Simulation summary

a 3-atom Ru cluster on α-cristobalite SiO2(101) with 4.9 Cl per nm², lowest form found, unreacted with the surface by r2SCAN+rVV10 (remark: this method missed its lab check; rests on an intact structure that is metastable against reacting with the surface) -> energy per atom relative to the bulk metal 4.12 eV, cluster binding energy per atom with respect to atoms in vacuum (> 0 if bound) 2.55 eV
Re_2 adsorbed on C54-phase TiSi2(001), clean surface, lowest-energy structure found, unreacted with the surface by PBEsol (remark: the same calculation in r2SCAN+rVV10 missed its lab check; rests on an intact structure that is metastable against reacting with the surface; the thin slab distorts; the surface is metastable, as it has a lower form) -> energy per atom relative to the bulk metal 1.95 eV, cluster binding energy per atom with respect to atoms in vacuum (> 0 if bound) 6.84 eV